DFT results

Calculations on CuIn5 intermetallic (space group I4/mcm, no. 140) with HSE06 yield an electronic density of states near the Fermi level (within about 0.4 eV) of 0.318 states/eV per atom.
With WC, we obtain for the Pt_Au defect (site 3 of 4) in Pd3Au7 intermetallic (space group C2/m, no. 12) (14.3% Pt) an electronic density of states near the Fermi level (within about 0.4 eV) of 0.655 states/eV per atom.
With PBEsol, we obtain for the Cl_N defect (next to 3 Hf and 3 Zr) in hafnium zirconium titanium nitride (Hf3Zr4TiN8) (space group R-3m, no. 166) (1 in 16) an electronic density of states near the Fermi level (within about 0.4 eV) of 0.350 states/eV per atom.
Calculations on the Li_Zr defect in zirconium sulfide (ZrS) (space group P4/nmm, no. 129) (12.5% Li) with r2SCAN+SOC yield an electronic density of states near the Fermi level (within about 0.4 eV) of 0.468 states/eV per atom.
Calculations on the Pt_Cu defect (site 1 of 3) in Mg2HfCu9 intermetallic (space group R-3m, no. 166) (1 in 36) with HISS yield an electronic density of states near the Fermi level (within about 0.4 eV) of 0.374 states/eV per atom.
With SCAN, we obtain for the Al_Ge defect in Sc4Ge2Sb (space group I-42d, no. 122) (1 in 8) an electronic density of states near the Fermi level (within about 0.4 eV) of 0.698 states/eV per atom.
With r2SCAN+D3(BJ), we obtain for a neutral Hf vacancy in HfTaSSe3 (space group P3m1) (24-atom cell) an electronic density of states near the Fermi level (within about 0.4 eV) of 0.602 states/eV per atom.
With HISS, we obtain for the Pb_In defect in HfPd2In intermetallic (space group P4/mmm, no. 123) (under +1.6% of biaxial strain in the (001) plane (on the ordered crystal's own axes), 1 in 8) an electronic density of states near the Fermi level (within about 0.4 eV) of 0.343 states/eV per atom.
Calculations on Ta6PdPt intermetallic (space group Pm-3, no. 200) with N12-SX (remark: doubtful: the average over energy may be far from the value at the Fermi level itself, and can even change the other way) yield an electronic density of states near the Fermi level (within about 0.4 eV) of 0.730 states/eV per atom.
Calculations on the v_Hf^{0} defect in HfSbSe4 (space group C2/m, no. 12) (36-atom cell) with TASK yield an electronic density of states near the Fermi level (within about 0.4 eV) of 0.412 states/eV per atom.
With r2SCAN-L, we obtain for a neutral Ti-on-Ru antisite in Ba2TiRuO6 (space group P4/mmm) (40-atom cell) an electronic density of states near the Fermi level (within about 0.4 eV) of 0.359 states/eV per atom.
Calculations on the v_Al^{0} defect in tantalum aluminum boride (Ta3AlB8) (space group P6/mmm, no. 191) (48-atom cell) with HSE06 yield an electronic density of states near the Fermi level (within about 0.4 eV) of 0.197 states/eV per atom.